Task: estimate the r²SCAN result for InGaZnO4 (R3m) doped with boron to 7.7×10²⁰ atoms/cm³ (6.25% of the gallium sites) (crystalline, separate Ga and Zn layers, periodic dopants (q = 0, site sym. m), undoped r2SCAN cell, w/o SOC) (remark: not checked against measurements; the valence band edge is ill-defined).
Answer: calculated average position of the impurity-derived gap band with respect to the valence band top 0.23 eV, calculated E_bottom(in-gap impurity band) − EV 0.20 eV, calculated high-energy edge of the impurity band in the forbidden gap, measured from the top of the valence band 0.26 eV, fractional occupancy f of the in-gap impurity band 100 %, B character of the in-gap impurity band 0.0 % and weight of the in-gap impurity band on the neighbors of B 28 %

Q: What does TASK on r²SCAN geometries give for Sb-doped α-Ga2O3 (R-3c) with 3.12% of the Ga sites substituted (1.3×10²¹ cm⁻³) (periodic charge-neutral doping, pristine r2SCAN lattice constants, SOC not included) (remark: not checked against measurements)?
A: The calculated average position of the impurity-derived gap band with respect to the valence band top is 2.90 eV, the calculated E_bottom(in-gap impurity band) − EV is 2.72 eV, the calculated high-energy edge of the impurity band in the forbidden gap, measured from the top of the valence band is 2.95 eV, the fractional occupancy f of the in-gap impurity band is 100 %, the Sb character of the in-gap impurity band is 35 % and the weight of the in-gap impurity band on the neighbors of Sb is 54 %.

Task: estimate the LAK on r²SCAN geometries result for orthorhombic MgZnO2 (Pmc2₁) doped with Hf at 3.12% of the Zn sites, i.e. 6.6×10²⁰ Hf per cm³ (long-range-ordered alloy, regularly spaced neutral dopants, constrained to the pristine r2SCAN cell, no SO coupling) (remark: not checked against measurements).
Answer: calculated average position of the impurity-derived gap band with respect to the valence band top 3.00 eV, calculated E_bottom(in-gap impurity band) − EV 2.63 eV, calculated high-energy edge of the impurity band in the forbidden gap, measured from the top of the valence band 3.10 eV, fractional occupancy f of the in-gap impurity band 100 %, Hf character of the in-gap impurity band 2 % and weight of the in-gap impurity band on the neighbors of Hf 1 %

Q: What does LAK on r²SCAN+rVV10 geometries give for 2H-WS2:C (P63/mmc, [C] = 7.7×10²⁰ cm⁻³, 2.08% of S sites) (bulk layered host at its undoped r2SCAN+rVV10 lattice constants, regularly spaced neutral dopants, without spin-orbit effects) (remark: not checked against measurements; the valence band edge is ill-defined)?
A: The calculated average position of the impurity-derived gap band with respect to the valence band top is 0.40 eV, the calculated E_bottom(in-gap impurity band) − EV is 0.35 eV, the calculated high-energy edge of the impurity band in the forbidden gap, measured from the top of the valence band is 0.49 eV, the fractional occupancy f of the in-gap impurity band is 0.0 %, the C character of the in-gap impurity band is 20 % and the weight of the in-gap impurity band on the neighbors of C is 11 %.

Q: What does LAK on r²SCAN geometries give for SiGe (F-43m) at 6.25% O occupancy of the Si site (1.5×10²¹ O atoms per cm³) (ordered alloy, periodic array of neutral dopants, at the undoped r2SCAN lattice, site symmetry mm2, no spin-orbit coupling) (remark: not checked against measurements; the host is distorted throughout the cell; another form is close in energy, and other methods may prefer it)?
A: The calculated average position of the impurity-derived gap band with respect to the valence band top is 0.82 eV, the calculated E_bottom(in-gap impurity band) − EV is 0.58 eV, the calculated high-energy edge of the impurity band in the forbidden gap, measured from the top of the valence band is 1.14 eV, the fractional occupancy f of the in-gap impurity band is 0.0 %, the O character of the in-gap impurity band is 6 % and the weight of the in-gap impurity band on the neighbors of O is 50 %.